DFT results

V$_{3}$SnO$_{8}$ [P2, no. 3] was studied in rMS-RPBEl, where its average DOS within approximately ±0.4 eV of the Fermi level equals 0.249 states/eV per atom, its spin polarization ratio near the Fermi energy equals 99.61 % and its maximum local spin moment equals 1.163 μB.
Within AM05, Co$_{6}$Mg$_{3}$Al$_{2}$Si [Immm, no. 71] (at 3 GPa) is found to have an average DOS within approximately ±0.4 eV of the Fermi level of 0.664 states/eV per atom.